First-principles data

CdZnSeS (Pna21, no. 33) by r²SCAN -> volume 23.9 Å³/atom
Ag2Si3O7 (Cmc21, no. 36) by HSE -> computed least direct gap 3.38 eV, computed band gap with spin-orbit coupling 3.04 eV
Mo2Te3Se (R3m, no. 160) by r2SCAN+rVV10 -> energy of formation -0.39 eV/atom
CaRh3Zn2 (P6/mmm) by GGA-PBEsol -> energy of formation -0.31 eV/atom
elpasolite Cs2NaBiCl6(110) surface, a different cut by r2SCAN+rVV10 (remark: may be polar) -> surface energy 0.79 J/m2
ZnTa3Se6 (P6322, no. 182) by r²SCAN -> shear modulus 40 GPa, Young's modulus 102 GPa
AgBi2TaTe2O10(001) surface (P-1, no. 2) by r²SCAN -> surface energy 0.21 J/m2
Mg10Sb2Te7 (Imm2, no. 44) by r2SCAN+rVV10 -> energy of formation -0.85 eV/atom
Sr3Nb2O8 (R-3m, no. 166) by HSE -> computed band gap 5.82 eV
LaO(01-16) surface (P-3m1, no. 164) by r2SCAN+rVV10 -> surface energy 0.90 J/m2
Sr39LaCu15CdO64 (P1, no. 1) by r2SCAN+U -> volume 14.2 Å³/atom
Pt3Tl (P63/mmc, no. 194) by r²SCAN -> net moment 0.00 μB/atom
BeSnAs2 (P-4m2) by r²SCAN -> computed band gap 0.47 eV
SrLaAlGeO6 (F-43m), (100) surface by r²SCAN (remark: may be polar) -> surface energy 1.65 J/m2
KHf4Ta2Sb3S18 (C2/m, no. 12) by r²SCAN -> density 4.11 g/cm³, energy above competing phases 23 meV/atom, cohesive energy 4.88 eV/atom
Y4C2Se (R-3m) by rev-vdW-DF2 -> volume 21.5 Å³/atom
BiGaO4 (Cmmm, no. 65) by HSE -> computed band gap 1.09 eV
NaScSnO4 (Pmc21, no. 26) by r²SCAN -> density 4.98 g/cm³, cohesive energy 5.39 eV/atom
KErS2 (R-3m, no. 166) by r²SCAN -> density 4.45 g/cm³, energy above competing phases -122 meV/atom
Hf2NiAl3 (R-3m, no. 166) by r²SCAN -> largest atomic moment 0.39 μB, magnetisation 0.00 T, size of the spin polarisation at Fermi level 0.00 %, lead of parallel spins over the best other order -12 meV per magnetic atom
RuIr2Ge7 (I4/mmm, no. 139) by r²SCAN -> density 10.06 g/cm³, energy above competing phases 15 meV/atom, cohesive energy 5.00 eV/atom, states at Fermi level 0.28 per eV per atom
Ba2NdFeO6 (Fm-3m) by r2SCAN+U (remark: 4f moments left out) -> largest atomic moment 2.77 μB, magnetisation 0.00 T, lead of parallel spins over the best other order -8 meV per magnetic atom
face-centered cubic Zn by r²SCAN -> net moment 0.00 μB/atom
LuSc2WRu4 (Fd-3m, no. 227) by r²SCAN -> energy above competing phases -2 meV/atom, states at Fermi level 0.30 per eV per atom
SrCu2GeS4(001) surface (I-42m, no. 121) by r2SCAN+rVV10 -> ionization energy 5.30 eV
K3CaHP2O8(11-2) surface (C2/m, no. 12) by r²SCAN (remark: may be polar) -> surface energy 0.61 J/m2
TaSbO5 (Cc, no. 9) by HSE -> computed least direct gap 4.19 eV, computed band gap with spin-orbit coupling 4.19 eV, density 7.72 g/cm³, energy above competing phases -12 meV/atom
Ta3NbN4 (P-62m, no. 189) by r²SCAN -> net moment 0.00 μB/atom
LiMg7B16 (P6/mmm, no. 191) by r²SCAN -> volume 9.5 Å³/atom
InMo3O6 (P-1, no. 2) by r²SCAN -> volume 14.4 Å³/atom
Ba10Ni5Ta4O30 (R-3m, no. 166) by r2SCAN+U -> density 6.91 g/cm³, energy above competing phases 22 meV/atom
Ba2AgP(0001) surface (R-3m, no. 166) by r²SCAN -> surface energy 0.36 J/m2